A (101)-oriented surface of Ca₃Ga₂N₄ in C2/c (Ga termination above N, from the bulk band edges) was studied in hybrid DFT (HSE06), where its ionization potential equals 3.52 eV.